Computed values

compound; symmetry; functional; remark; result
orthorhombic RbCe₂CuS₄; Cmcm, No. 63; r2SCAN+rVV10; -; "electron effective mass me* along the a direction 0.55 m_e; electron effective mass along b 1.0 m_e; effective electron mass in the c direction 3.0 m_e"
FeCo5Ir6; P2/m; r2SCAN; -; V/N 12.8 Å^3/atom
trigonal KAu₃S₂; P3̄m1, No. 164; r2SCAN+rVV10; -; "hull distance 31 meV/atom; E_coh 3.52 eV atom⁻¹; mass density 7.55 g/cm3; DFT+SOC formation energy -0.421 eV atom⁻¹"
RbAm2SbS8; Cm; r2SCAN+rVV10; -; "shortest S–S distance 2.03 angstrom; minimum antimony–sulfur bond distance d_min 2.43 angstrom; minimum americium–sulfur bond distance d_min 2.72 angstrom; minimum rubidium–sulfur bond distance d_min 3.25 angstrom"
monoclinic Sr₂SnO₂Se₂; C2/m, No. 12; r2SCAN; -; bulk elastic modulus 57 GPa
tetragonal Sc₅IrAg₄; P4/mmm, No. 123; r2SCAN; -; "shear modulus G 30.8 GPa; Young's modulus E 83.9 GPa; Poisson ratio 0.36; mass density 7.34 g/cm3; bulk modulus 100 GPa; Ranganathan–Ostoja-Starzewski anisotropy index 2.2"
triclinic C₅H₁₆Cl₂O₉P₂Zn; P1̄, No. 2; r2SCAN+rVV10; -; E_form -0.90 eV atom⁻¹
orthorhombic IrVTe₄; Pmn2₁, No. 31; HSE06; -; theoretical band gap 0.00 eV
tetragonal BaY₂Mg₃; P4/mmm, No. 123; r2SCAN; -; "imaginary dielectric function ε2 (interband only) at 0.5 eV 74; imaginary dielectric function ε2 (interband only) at 0.75 eV 31; imaginary dielectric function ε2 (interband only) at 1 eV 25; imaginary dielectric function ε2 (interband only) at 1.25 eV 22; imaginary dielectric function ε2 (interband only) at 1.5 eV 18; imaginary dielectric function ε2 (interband only) at 2 eV 12"
orthorhombic La₂BiCuS₅; Pnma, No. 62; r2SCAN; -; "electron effective mass for density of states calculations 2.7 m_e; NC (300 K) 1.1e+20 cm⁻³; splitting between the lowest and second-lowest conduction bands 0.00 eV; effective mass of a hole (m*h) 2.7 m_e; mdh* 1.9 m_e; hole effective density of states (Nv) at 300 K 6.4e+19 cm⁻³"
Hf5Mn4Zn; P4/mmm; r2SCAN; metallic, and in good metals electrons carry most of the heat; "K/G 2.09; longitudinal wave velocity 4.07 km/s; S-wave velocity VS 2.20 km/s; average speed of sound 2.46 km/s; Debye characteristic temperature 284 K; minimum phonon thermal conductivity 0.71 W/(m·K)"
tetragonal MnPdPt₄As; P4/mmm, No. 123; r2SCAN; -; "spectral width of the hyperbolic regime 0.00 eV; avg. Im ε_inter for λ from 800 to 2500 nm 28"